gaseous AsOI⁻, doublet, anion of: iodooxoarsenic
functional: ωB97X-D3(BJ)
internuclear separation R(As–O): 1.650 Å
internuclear separation R(As–I): 2.740 Å
θ_I-As-O: 106 °

second transition state in the aqueous cleavage of the As-O bond of As(OH)2-OAs(OH)2 (a cluster model of the native oxide of a III-V compound of As) by OH⁻, 3 further explicit waters, etchant at 1 mol/L, associative path; at this point: As-O breaks
functional: B3LYP-D4/C-PCM
distance between the central As and the leaving O: 3.055 Å
modulus of the imaginary frequency ω_i: 44 1/cm